At the RPBE on r2SCAN geometries level, Ni migration by the vacancy mechanism in Ru2Al3 [I4/mmm] (on Ru's site, paired with a vacancy of Ru) (remark: not checked against measurements) shows an impurity–vacancy binding energy (positive if attractive) of 0.21 eV.

According to r2SCAN+rVV10, an isolated V adatom on H-covered Ru(0001) (1 ML H, fcc sites) (remark: this method missed its lab check on metal adatoms) has an adsorption energy relative to the free atom (negative = bound) of -3.849 eV.

At the HSE level, an O vacancy with added N near the interface of La-doped HfO2/SiO2 on Si(001) (0.2 Å into the amorphous HfO2 from interface 2, the first interface of SiO2 with HfO2) (remark: one site in one model; shallow levels aren't counted) shows a thermodynamically stable charge state across the entire band gap of Si of -1 e.

At the r²SCAN level, an O atom (bonded to 2 In and 2 Zn; 2.49 Å from the defect) at interstitial H (charge +1; as a hydroxyl; nearest metals Zn at 2.6 Å, In at 2.6 Å, In at 2.7 Å, In at 2.7 Å and In at 2.8 Å) in amorphous indium gallium zinc oxide with an atomic ratio of In:Ga:Zn = 5:1:3 (remark: not checked against measurements; a learned potential made the glass; without the cell's charged background, about 0.2 eV higher per unit of positive charge; with the core hole its sign may differ) shows an initial-state contribution to the O 1s binding energy shift from the average over O atoms in the defect-free film of 0.24 eV and a change in the atom's initial-state O 1s binding energy on introducing the defect of 0.02 eV.

According to r2SCAN-D4//ωB97X-D3(BJ), the gas-phase dissociative ionization e⁻ + MgCpPh → MgPh + Cp⁺ + 2 e⁻ (remark: not checked against measurements) has a thermochemical reaction threshold ΔE(0 K) of 11.65 eV.

At the GGA-PBEsol level, wurtzite GaN with Mg on 6.25% of the cation sites and W on 2.08% of the cation sites (stress-free, one quasi-random Ga44Mg3WN48 cell, lowest unconstrained path found for polarization reversal in 48 formula units) (remark: not checked against measurements) shows a barrier height for polarization switching of 100.4 meV per formula unit.

According to HSE06 on r2SCAN geometries, an O atom (bonded to 3 Ga; 2.73 Å from the defect) at an O vacancy holding one H (charge +1; as H on metal; the missing O was bonded to 3 Ga; nearest metals Ga at 1.6 Å, Ga at 2.8 Å, Ga at 3.0 Å, Ga at 3.1 Å and Ga at 3.3 Å) in Ga$_{2}$O$_{3}$ in the amorphous phase (remark: such values missed their lab check; a learned potential made the glass) has a ¹⁷O C_Q of 5.14 MHz.

At the r2SCAN+rVV10 level, an N dangling bond bonded to two Si, close to the interface of Si$_{3}$N$_{4}$ on polar GaN faces (2.7 Å into the amorphous Si3N4 from interface 1, the Ga face, (0001), of GaN against Si3N4, total charge 0, reaction: N-H + H′2 → N-H′ + HH′) (remark: one path at one site in one model; only one step of a longer route, starting from an intermediate; not checked against measurements) shows an E$_{a}$,fwd of 1.26 eV and a reaction energy of 0.00 eV.

According to rev-vdW-DF2, the reaction C2* → 2 C* on Al-terminated NiAl(100) (remark: not checked against measurements) has a Δ$_{r}$E for separately adsorbed species of -1.08 eV.

According to rev-vdW-DF2, F adatom on Si-terminated PtSi(011) (b < a < c setting) with 5.7 F nm⁻² preadsorbed (A = 1.58 nm²) (remark: the surface itself rearranges; the layer rearranges into a lower form than its reference) has a shortest F–Si bond length between adsorbate and surface of 1.59 Å.

At the r²SCAN level, Ag diffusion via vacancies in N1 V1 [#187] (on the V sublattice, in a pair with one V vacancy) (remark: a structure wasn't relaxed in its final electronic state) shows a Bader charge on Ag in the most stable configuration of 0.52 e, a magnetic moment of Ag in the lowest-energy state of 0 Bohr magnetons, a relaxation volume in the lowest-energy state of 4.3 Å^3, a shortest Ag-N distance in the lowest-energy state of 2.18 Å and a shortest Ag-V distance in the lowest-energy state of 2.61 Å.

According to transition-state theory on rev-vdW-DF2//r2SCAN+rVV10, the reaction NH3 → NH2* + H* (dissociative adsorption) on clean aluminum (111) surface (surface supercell of 1.10 nm²) (remark: r2SCAN+rVV10 missed its lab check on barriers) has a log10 of the gas-surface reaction rate in s⁻¹ per free site at a reactant gas pressure of 1 Torr and 100 °C of -2.6, a log10 of the gas-surface reaction rate in s⁻¹ per free site at a reactant gas pressure of 1 Torr and 200 °C of -1.5, a log10 of the gas-surface reaction rate in s⁻¹ per free site at a reactant gas pressure of 1 Torr and 300 °C of -0.7, a log10 of the gas-surface reaction rate in s⁻¹ per free site at a reactant gas pressure of 1 Torr and 400 °C of -0.1, a base-10 logarithm of the rate constant (s⁻¹) at 100 °C, with the adsorbed state as the initial state of -1.3 and a base-10 logarithm of the rate constant (s⁻¹) at 200 °C, with the adsorbed state as the initial state of 1.6.

At the LAK on r2SCAN geometries level, an O atom (bonded to 1 In and 2 Ga at 1.88 to 2.13 Å) in amorphous indium gallium zinc oxide with an atomic ratio of In:Ga:Zn = 2:3:1 (quenched sample no. 5, free of defects) (remark: such values missed their lab check; a learned potential made the glass) shows a ¹⁷O C_Q of 5.55 MHz.

According to r²SCAN, a Zn–F defect pair ($\mathrm{Zn_{Ga}}$–$\mathrm{F_{i}}$) in wurtzite GaN (Cs-symmetric defect, net charge -1) has a d(F–Zn) at the defect of 1.968 Å and a total magnetic moment (spin contribution) of 1 Bohr magnetons.

At the PBE0-D3(BJ)//ωB97X-D3(BJ) level, the product complex of the gas-phase ligand exchange AlH(C2H5)2 + AlH3 → AlH2(C2H5) + AlH2(C2H5) (multiplicity = 1) (remark: not checked against measurements) shows an enthalpy at 298 K with respect to the infinitely separated reactants of -156.3 kJ/mol.

According to rev-vdW-DF2, the band of the bend of CH bonded to two C and Ru (mixed with the C-C stretch of CH bonded to two C and Ru; the 2nd highest in wavenumber of 4 such; one mode per cell) at the reacting site after the step N-H* + Ru(EtCp)(dmpd) → N-Ru(EtCp)* + Hdmpd (dmpd = 2,4-dimethylpentadienyl) on (0001) face of beta-Si$_{3}$N$_{4}$ carrying 6.0 NH$_{2}$ sites and 6.0 NH sites per nm² (simulation cell of 1.5 nm²) (remark: such values missed their lab check in r2SCAN+rVV10; the product may have lower forms) has a ν̃_harm of 1206 cm⁻¹.

According to GGA-PBEsol, the band of the antisymmetric Hf-Cl stretch of Cl bonded to Hf (one mode per cell) at the reacting site after the step O-H* + O-HfCl3* → (O)2HfCl2* + HCl (earlier: HfCl4 binds at O-H and loses Cl as HCl) on amorphous InGaZnO4 with 6.9 OH per nm² (1.2 nm² cell) (remark: such values missed their lab check in r2SCAN+rVV10; one small patch, and a learned potential made the glass; the product may have lower forms) has a ν̃_harm of 374 cm⁻¹.

At the HSE level, a Sc–H defect pair ($\mathrm{Sc_{Hf}}$–$\mathrm{H_{i}}$) in ordered Hf$_{0.5}$Zr$_{0.5}$O$_{2}$ [#7] (atomically ordered alloy, global-minimum geometry for each charge state q) (remark: not checked against measurements) shows an ε(0/-2) − E$_{VBM}$ at ΔV/V = -1.5% (hydrostatic) of 4.256 eV, an ε(0/-2) − E$_{VBM}$ at ΔV/V = +1.5% (hydrostatic) of 4.208 eV, a Fermi level above E$_{V}$ at which the stable charge state changes between 0 and -2, with -2% biaxial strain in the (001) plane of 4.215 eV, a Fermi level above E$_{V}$ at which the stable charge state changes between 0 and -2, with +2% biaxial strain in the (001) plane of 4.226 eV, a Fermi level above E$_{V}$ at which the stable charge state changes between 0 and -2, at -1% strain under uniaxial stress along [100] of 4.194 eV and a Fermi level above E$_{V}$ at which the stable charge state changes between 0 and -2, at +1% strain under uniaxial stress along [100] of 4.259 eV.

At the rev-vdW-DF2 level, the band of the antisymmetric B-H stretch of BH2 bonded to Ge (one mode per cell) at the reacting site after the step BH3(g) → BH2* + H* (at two bonded surface atoms (bare Ge and bare Ge)) on Ge(110) surface with all other sites capped by H (simulation cell of 1.4 nm²) (remark: not checked against measurements; the product may have lower forms) shows an integrated IR absorption intensity per cell, polarised along the surface normal of 3.1 km/mol.

At the r2SCAN-D4//ωB97X-D3(BJ) level, the gas-phase dissociative ionization e⁻ + Pt(OH)(acac) → Pt(acac)⁺ + OH + 2 e⁻ (acac: acetylacetonato) (remark: not checked against measurements) shows a thermochemical reaction threshold ΔE(0 K) of 10.60 eV.

At the r2SCAN+rVV10 on rescaled r2SCAN geometries level, interstitial S in TiSi2 [Fddd] (S takes a site of Si and pushes that atom out, under 1 bar of S2, if no compound forms) (remark: not checked against measurements; the lowest interstitial has a host atom off its site, which may take a high barrier to reach) shows a log₁₀ solubility of S (S/host atomic ratio) at 800 °C of -11.4.

According to G0W0@ωB97X-D3(BJ)//ωB97X-D3(BJ), gaseous Pd(MeCp)(allyl) (name: (allyl)(methylcyclopentadienyl)palladium) (remark: not checked against measurements) has a vertical ionization energy from occupied level 7 (counted from the HOMO, degenerate levels as one) of 10.8 eV, a vertical ionization energy from occupied level 8 (counted from the HOMO, degenerate levels as one) of 11.2 eV, a vertical ionization energy from occupied level 9 (counted from the HOMO, degenerate levels as one) of 12.2 eV, a vertical ionization energy from occupied level 10 (counted from the HOMO, degenerate levels as one) of 12.5 eV, a vertical ionization energy from occupied level 11 (counted from the HOMO, degenerate levels as one) of 12.8 eV and a vertical ionization energy from occupied level 12 (counted from the HOMO, degenerate levels as one) of 13.0 eV.

At the LAK on r2SCAN geometries level, anatase TiO2 (I41/amd) with Zr on 3.12% of the Ti sites (9.1×10²⁰ cm⁻³) (periodic array of neutral dopants, at the undoped r2SCAN lattice, no spin-orbit coupling) (remark: not checked against measurements) shows a calculated bandgap of the undoped material of 2.745 eV and a calculated gap between occupied and unoccupied bands of the doped supercell at the sampled k-points of 2.768 eV.

According to PBEsol ΔSCF on r2SCAN geometries, Ba on Hf's site next to S on O's site in monoclinic HfO2 [P21/c] (charge +2, on the O site with 3 Hf at 2.04 to 2.14 Å, atom: S with 2 O at 1.65 to 1.66 Å, 4 Hf at 2.47 to 3.31 Å and 1 Ba at 3.14 Å, part of the defect) (remark: such values missed their lab check, which had only other elements) has a S 2p BE shift referenced to the sulfur-on-oxygen defect with charge 0 of 4.65 eV.